First-principles data

Compound	Case	Functional	Remark	Initial-state O 1s binding-energy shift (relative to its element's mean in the defect-free film) [eV]	Initial-state O 1s binding-energy shift (relative to the same atom without the defect) [eV]
a-InGaZnO (In:Ga:Zn = 1:1:2)	O atom (neighbours Ga at 1.83 Å (which has 4 O), Zn at 1.91 Å (4 O), In at 2.31 Å (6 O); 2.6 Å from the defect) at interstitial H (charge -1; as H on metal; nearest metals Zn at 1.6 Å, Zn at 1.9 Å, Ga at 2.5 Å, Zn at 2.6 Å and Ga at 3.0 Å)	DFT-r2SCAN	not checked against measurements; a learned potential made the glass; usually not the lowest form at this charge; without the cell's charged background, about 0.2 eV higher per unit of positive charge; with the core hole its sign may differ	-0.77	-0.50
a-InGaZnO (In:Ga:Zn = 3:2:1)	O atom (bonded to 2 In and 2 Ga; 3.94 Å from the defect) at interstitial H (charge -1; as H on metal; nearest metals Ga at 1.7 Å, Ga at 1.9 Å, Ga at 2.8 Å, Ga at 2.9 Å and In at 3.3 Å)	DFT-r2SCAN	not checked against measurements; a learned potential made the glass; usually not the lowest form at this charge; without the cell's charged background, about 0.2 eV higher per unit of positive charge; with the core hole its sign may differ	-0.02	-0.14
Ga-Zn-O in the amorphous phase (Ga:Zn at. ratio 5:1)	O atom (bonded to 2 Ga; 2.61 Å from the defect) at interstitial H (charge -1; as H on metal; nearest metals Ga at 1.6 Å, Ga at 1.7 Å, Ga at 2.8 Å, Ga at 3.0 Å and Ga at 3.1 Å)	DFT-r2SCAN	not checked against measurements; a learned potential made the glass; usually not the lowest form at this charge; without the cell's charged background, about 0.2 eV higher per unit of positive charge; with the core hole its sign may differ	-0.09	-0.09
a-InGaZnO (In:Ga:Zn = 4:1:1)	O atom (bonded to 2 In and 2 Zn; to 2 In and 1 Zn without the defect; 3.62 Å from the defect) at an O vacancy with one H 4.2 Å away (charge -1; as H on metal; the missing O was bonded to 1 In and 2 Ga; the metals nearest to the vacant site are Zn at 1.7 Å, In at 1.8 Å, In at 2.3 Å, In at 2.4 Å and Ga at 3.5 Å)	DFT-r2SCAN	not checked against measurements; a learned potential made the glass; metals trap two of the electrons, and in HSE06 such forms are almost never as stable as charge +1; without the cell's charged background, about 0.2 eV higher per unit of positive charge; with the core hole its sign may differ	0.13	0.09